HfTi2N4 (hafnium titanium nitride) (C2/m) by r2SCAN meta-GGA → atomic volume 10.7 Å³/atom